Relaxed structures from a DFT study of hexafluorobutadiene adsorbed on hydroxylated wurtzite ZnO(0001), with 5.6 bridging OH per nm²

They can include metastable forms and reference structures, such as a clean host or a free molecule. Learned potentials proposed many of the starting structures, and made any amorphous part.

A slab (C4F6H12O54Zn48), relaxed in r2SCAN+rVV10 with the first 54 atoms held:
124
Lattice="11.174 0 0 -5.587 9.677 0 0 0 33" pbc="T T F"
H 0.863 1.576 5
H 6.45 1.576 5
H 0.863 4.802 5
H 6.45 4.801 5
H 0.863 8.027 5
H 6.45 8.027 5
O 0.86 1.577 5.964
O 6.447 1.577 5.964
O 3.672 3.197 5.997
O 9.259 3.197 5.997
O 0.86 4.803 5.964
O 6.447 4.803 5.964
O -1.915 6.423 5.997
O 3.672 6.423 5.997
O 0.86 8.028 5.964
O 6.447 8.029 5.964
O -1.915 9.648 5.997
O 3.672 9.649 5.997
Zn 4.475 1.585 6.592
Zn 10.062 1.585 6.592
Zn 1.898 3.19 6.626
Zn 7.486 3.19 6.626
Zn -1.112 4.81 6.592
Zn 4.475 4.81 6.592
Zn -3.688 6.416 6.626
Zn 1.899 6.416 6.626
Zn -1.112 8.036 6.592
Zn 4.475 8.036 6.592
Zn -3.688 9.642 6.626
Zn 1.898 9.642 6.626
O 4.606 1.587 8.586
O 10.193 1.587 8.586
O 1.752 3.179 8.559
O 7.339 3.179 8.559
O -0.981 4.812 8.586
O 4.606 4.812 8.586
O 1.752 6.405 8.559
O 7.339 6.405 8.559
O -0.981 8.038 8.586
O 4.606 8.038 8.586
O -3.836 9.63 8.559
O 1.752 9.63 8.559
Zn 3.638 3.2 9.166
Zn 9.225 3.2 9.166
Zn -1.949 6.425 9.166
Zn 3.638 6.425 9.166
Zn -1.949 9.651 9.166
Zn 3.638 9.651 9.166
Zn 0.864 1.565 9.272
Zn 6.451 1.565 9.272
Zn 0.864 4.791 9.272
Zn 6.451 4.79 9.272
Zn 0.864 8.016 9.272
Zn 6.451 8.016 9.272
O 3.616 3.216 11.143
O 3.578 6.41 11.14
O -1.981 6.452 11.133
O -1.922 9.633 11.148
O 3.643 9.629 11.11
O 0.843 1.54 11.213
O 6.481 1.599 11.224
O 9.173 3.173 11.154
O 0.837 4.774 11.21
O 0.879 8.009 11.215
O 6.48 8.061 11.215
O 6.45 4.806 11.255
Zn 4.575 1.597 11.708
Zn -1.071 4.814 11.713
Zn 4.568 8.015 11.719
Zn 10.124 1.558 11.797
Zn 1.765 3.152 11.832
Zn 4.545 4.838 11.795
Zn -0.996 8.013 11.815
Zn 1.825 9.629 11.824
Zn 1.752 6.381 11.908
Zn 7.377 6.445 11.892
Zn -3.746 9.663 11.9
Zn 7.375 3.201 11.959
O -1.156 4.849 13.641
O 4.618 7.938 13.642
O 10.049 1.519 13.734
O 4.607 1.67 13.659
O 1.74 3.075 13.794
O 4.497 4.874 13.769
O -0.9 7.984 13.777
O 1.884 9.663 13.759
O 1.979 0.042 13.875
O 1.639 6.264 13.879
O 7.341 6.527 13.866
O 7.327 3.222 14.025
Zn 3.603 3.208 14.242
Zn 6.42 1.493 14.371
Zn 9.291 3.198 14.405
Zn 0.671 4.637 14.356
Zn 6.374 4.925 14.447
Zn 3.55 6.49 14.422
Zn 6.416 8.187 14.375
Zn -1.725 9.66 14.372
Zn -1.901 6.466 14.486
Zn 3.732 9.486 14.518
Zn 0.688 1.542 14.576
Zn 0.959 8.094 14.562
O 5.465 0.142 15.686
O -0.21 3.279 15.655
O 2.75 7.927 15.69
O 5.542 9.582 15.658
O 5.487 5.448 16.206
O 3.857 3.406 16.279
H 4.487 4.185 16.382
C -2.207 6.042 16.443
F 8.317 4.791 16.477
H 5.43 0.066 16.644
H -0.304 3.49 16.589
H 2.847 7.812 16.641
H 5.596 9.47 16.612
H 4.233 2.674 16.777
C -3.063 7.023 17.149
F -1.055 5.857 17.208
F -2.4 8.192 17.312
C 5.801 5.871 17.405
C 6.825 6.998 17.512
F 4.657 6.346 18.038
F 6.319 8.141 18.029
F 6.206 4.817 18.217

A slab (C4F6H12O54Zn48), relaxed in r2SCAN+rVV10 with the first 54 atoms held:
124
Lattice="11.174 0 0 -5.587 9.677 0 0 0 33" pbc="T T F"
H 0.863 1.576 5
H 6.45 1.576 5
H 0.863 4.802 5
H 6.45 4.801 5
H 0.863 8.027 5
H 6.45 8.027 5
O 0.86 1.577 5.964
O 6.447 1.577 5.964
O 3.672 3.197 5.997
O 9.259 3.197 5.997
O 0.86 4.803 5.964
O 6.447 4.803 5.964
O -1.915 6.423 5.997
O 3.672 6.423 5.997
O 0.86 8.028 5.964
O 6.447 8.029 5.964
O -1.915 9.648 5.997
O 3.672 9.649 5.997
Zn 4.475 1.585 6.592
Zn 10.062 1.585 6.592
Zn 1.898 3.19 6.626
Zn 7.486 3.19 6.626
Zn -1.112 4.81 6.592
Zn 4.475 4.81 6.592
Zn -3.688 6.416 6.626
Zn 1.899 6.416 6.626
Zn -1.112 8.036 6.592
Zn 4.475 8.036 6.592
Zn -3.688 9.642 6.626
Zn 1.898 9.642 6.626
O 4.606 1.587 8.586
O 10.193 1.587 8.586
O 1.752 3.179 8.559
O 7.339 3.179 8.559
O -0.981 4.812 8.586
O 4.606 4.812 8.586
O 1.752 6.405 8.559
O 7.339 6.405 8.559
O -0.981 8.038 8.586
O 4.606 8.038 8.586
O -3.836 9.63 8.559
O 1.752 9.63 8.559
Zn 3.638 3.2 9.166
Zn 9.225 3.2 9.166
Zn -1.949 6.425 9.166
Zn 3.638 6.425 9.166
Zn -1.949 9.651 9.166
Zn 3.638 9.651 9.166
Zn 0.864 1.565 9.272
Zn 6.451 1.565 9.272
Zn 0.864 4.791 9.272
Zn 6.451 4.79 9.272
Zn 0.864 8.016 9.272
Zn 6.451 8.016 9.272
O 3.591 3.164 11.149
O 9.167 3.194 11.126
O 3.583 6.386 11.139
O -1.969 6.451 11.129
O -1.977 9.648 11.148
O 3.619 9.619 11.108
O 0.861 1.58 11.21
O 0.885 4.816 11.218
O 6.463 4.832 11.247
O 0.879 7.991 11.217
O 6.469 8.042 11.212
O 6.473 1.589 11.254
Zn 10.13 1.571 11.695
Zn -1.025 4.814 11.671
Zn 4.541 4.785 11.723
Zn 4.56 7.999 11.692
Zn 4.558 1.568 11.759
Zn -1.006 8.048 11.774
Zn 1.748 3.191 11.916
Zn 7.377 3.225 11.923
Zn 7.403 6.462 11.908
Zn 1.809 9.592 11.861
Zn -3.809 9.658 11.92
Zn 1.783 6.407 11.999
O 10.043 1.547 13.612
O -1.093 4.788 13.582
O 4.548 7.938 13.614
O 4.615 1.563 13.74
O 4.542 4.692 13.678
O -0.983 8.083 13.716
O 1.85 9.575 13.819
O 1.765 0.012 13.887
O 1.7 3.177 13.893
O -3.726 6.523 13.904
O 7.345 3.275 14.005
O 1.809 6.38 13.995
Zn 6.484 1.523 14.229
Zn 3.586 3.131 14.289
Zn 9.303 3.186 14.333
Zn 3.727 9.56 14.327
Zn 6.344 4.964 14.408
Zn -1.826 6.428 14.355
Zn 3.717 6.355 14.376
Zn -1.943 9.622 14.379
Zn 0.626 1.557 14.571
Zn 0.638 4.765 14.589
Zn 6.289 8.072 14.555
Zn 0.75 7.985 14.728
O -0.325 3.108 15.699
O -0.356 6.199 15.708
O 5.355 6.291 15.673
O 5.316 9.58 15.663
O 3.942 0.239 16.318
F 6.646 0.852 16.262
O 3.845 2.81 16.309
H 3.913 1.807 16.444
C 0.619 9.104 16.529
H -0.481 3.111 16.648
H 5.284 6.214 16.629
H -0.503 6.334 16.648
H 5.158 9.511 16.608
F 2.821 8.251 16.701
H 3.201 3.13 16.948
C -0.775 9.338 17.106
C 1.635 8.526 17.376
F -1.248 8.091 17.554
F 4.909 0.415 18.278
C 1.654 8.082 18.634
F 2.65 7.356 19.113
F 0.71 8.221 19.524

A slab (H12O54Zn48), relaxed in r2SCAN+rVV10 with the first 54 atoms held:
114
Lattice="11.174 0 0 -5.587 9.677 0 0 0 29" pbc="T T F"
H 0.863 1.576 5
H 6.45 1.576 5
H 0.863 4.802 5
H 6.45 4.801 5
H 0.863 8.027 5
H 6.45 8.027 5
O 0.86 1.577 5.964
O 6.447 1.577 5.964
O 3.672 3.197 5.997
O 9.259 3.197 5.997
O 0.86 4.803 5.964
O 6.447 4.803 5.964
O -1.915 6.423 5.997
O 3.672 6.423 5.997
O 0.86 8.028 5.964
O 6.447 8.029 5.964
O -1.915 9.648 5.997
O 3.672 9.649 5.997
Zn 4.475 1.585 6.592
Zn 10.062 1.585 6.592
Zn 1.898 3.19 6.626
Zn 7.486 3.19 6.626
Zn -1.112 4.81 6.592
Zn 4.475 4.81 6.592
Zn -3.688 6.416 6.626
Zn 1.899 6.416 6.626
Zn -1.112 8.036 6.592
Zn 4.475 8.036 6.592
Zn -3.688 9.642 6.626
Zn 1.898 9.642 6.626
O 4.606 1.587 8.586
O 10.193 1.587 8.586
O 1.752 3.179 8.559
O 7.339 3.179 8.559
O -0.981 4.812 8.586
O 4.606 4.812 8.586
O 1.752 6.405 8.559
O 7.339 6.405 8.559
O -0.981 8.038 8.586
O 4.606 8.038 8.586
O -3.836 9.63 8.559
O 1.752 9.63 8.559
Zn 3.638 3.2 9.166
Zn 9.225 3.2 9.166
Zn -1.949 6.425 9.166
Zn 3.638 6.425 9.166
Zn -1.949 9.651 9.166
Zn 3.638 9.651 9.166
Zn 0.864 1.565 9.272
Zn 6.451 1.565 9.272
Zn 0.864 4.791 9.272
Zn 6.451 4.79 9.272
Zn 0.864 8.016 9.272
Zn 6.451 8.016 9.272
O 3.587 3.22 11.121
O 3.591 6.415 11.115
O 3.628 9.617 11.111
O 0.838 1.499 11.209
O 6.448 1.621 11.235
O 9.179 3.182 11.173
O 0.864 4.775 11.199
O 6.463 4.788 11.232
O -1.929 6.449 11.18
O 0.899 8.019 11.214
O 6.443 8.058 11.209
O -1.954 9.661 11.167
Zn 4.541 1.636 11.749
Zn -1.003 4.776 11.74
Zn 10.124 1.537 11.783
Zn 1.745 3.128 11.822
Zn 4.538 4.833 11.754
Zn 7.35 6.446 11.793
Zn 4.538 8.003 11.793
Zn -0.961 8.09 11.769
Zn 1.817 9.66 11.827
Zn 1.795 6.377 11.922
Zn 7.374 3.201 11.981
Zn -3.781 9.623 11.968
O 10.018 1.488 13.716
O 4.503 1.775 13.703
O -1.008 4.823 13.718
O 4.555 4.84 13.679
O 4.528 7.908 13.701
O 7.395 0.065 13.761
O 1.658 2.972 13.751
O 1.678 6.301 13.849
O -3.741 6.501 13.768
O -0.87 8.089 13.794
Zn -1.862 6.487 13.932
O -3.675 9.572 13.947
O 7.351 3.257 14.077
Zn 3.499 3.337 14.298
Zn 3.797 0.064 14.407
Zn 6.33 1.553 14.394
Zn 9.332 3.176 14.388
Zn 6.351 4.972 14.387
Zn 0.662 1.452 14.533
Zn 1.022 8.071 14.463
Zn 3.669 9.478 14.513
Zn 0.873 4.616 14.561
Zn 6.294 8.014 14.571
Zn 3.591 6.368 14.693
O -0.279 3.242 15.735
O 2.739 4.602 15.729
O 2.639 8.039 15.745
O 5.468 9.627 15.732
O 5.335 0.309 15.757
O 5.625 6.325 15.752
H 5.194 0.533 16.68
H -0.364 3.267 16.692
H 2.773 4.428 16.673
H 5.7 6.262 16.707
H 2.547 8.116 16.698
H 5.436 9.637 16.691
